compound, symmetry, system, method, remark, substitution energy E_sub [eV]
trigonal Sn2As2Se5, P-3m1, "S atom occupying a Se lattice site (SSe) (next to 3 As), 1 in 20", r2SCAN+rVV10, "doubtful: the cells may differ in a second way, such as a distortion that only some of them made, so their differences needn't come from the stated change", 0.07
monoclinic ordered InP0.5As0.5, Cm, "Fe atom occupying an In lattice site (FeIn) (site 1 of 8), 1 in 16", DFT-HSE06, doubtful: it includes the strain energy of another functional's geometry, 1.11
β-Al2TiO5, Cmcm, "Cr substituting for Ti, 1 in 6", r2SCAN+rVV10, -, 3.81
monoclinic SnPtS3Se, Cm, "Sb atom occupying a Se lattice site (SbSe) (next to 3 Sn), 1 in 6", r2SCAN+D3(BJ)-ATM+SOC, doubtful: it includes the strain energy of another functional's geometry, 2.02